Formula; System; Method; Remark; Result
chlorinated monoclinic HfO2(-111), with 2.3 terminal Cl and 6.9 bridging Cl per nm²; reaction Cl* + aniline → NHPh* + HCl, 1.31 nm² cell, gas at 10 Pa; transition-state theory on rev-vdW-DF2//r²SCAN+rVV10; "this method missed its lab check on sticking probabilities; a lower path may exist; includes the strain of a crowded layer; the saddle may be that of another motion"; "Arrhenius activation energy of the reaction from the adsorbed state at 250 °C 1.47 eV; common logarithm of the forward reaction rate coefficient (per second, from the adsorbed state) at 250 °C -2.9; log10 of the backward rate constant (s⁻¹) at 250 °C 7.0; base-10 logarithm of the reactive sticking coefficient, 250 °C -15.4"
clean (100) surface of TiN; "reaction ZnEt2 → ZnEt* + Et* (ZnEt2 = diethylzinc) at a full inhibitor layer of aniline (bound by aniline → C6H6N* + ½ H2; 4.5 per nm²), less one molecule per cell,, 1.78 nm² supercell, gas pressure 10 Pa"; transition-state theory on r²SCAN+rVV10; "not checked against measurements; its electronic state is in doubt; with estimated vibrations"; "Arrhenius activation energy of the reaction from the adsorbed state at 250 °C 0.63 eV; log10(A / s⁻¹) for the reaction from the adsorbed state at 250 °C 13.3; common logarithm of the forward reaction rate coefficient (per second, from the adsorbed state) at 250 °C 7.2; log10 of the site-normalized forward reaction rate in s⁻¹ at 250 °C, treating the reaction as irreversible 3.2"